Simulation summary

F_{O} in NASICON-type As₃Hf₂NaO₁₂ (Wyckoff site 36f, x = 0.02, y = 0.18, z = 0.92) was studied in HSE06 hybrid DFT, where its ε(+/−) − E_v equals 3.19 eV and its E_c − ε(+/−) equals 3.01 eV.
Se_{Cd} in Ag₂CdSe₄Si (I4̄2m) was studied in HSE06 hybrid DFT (remark: further charges may be stable), where its ε(0/2−) − E_v equals 1.19 eV and its E_c − ε(0/2−) equals 0.21 eV.
Within r2SCAN with HSE06 band edges, Hᵢ in barium molybdate (BaMoO₄) (P2₁/m) (remark: further charges may be stable) is found to have an ε(+/−) − E_v of 3.99 eV and an E_c − ε(+/−) of 1.61 eV.
V_{Te} in ordered Bi₂Te₁.₅S₁.₅ (R3m) (3a position with (x, y, z) = (0, 0, 0.19)) was studied in r2SCAN+rVV10 with HSE06 band edges (remark: further charges may be stable), where its ε(2+/+) − E_v equals 0.72 eV, its E_c − ε(2+/+) equals 0.01 eV, its ε(+/0) − E_v equals 0.73 eV and its E_c − ε(+/0) equals 0.00 eV.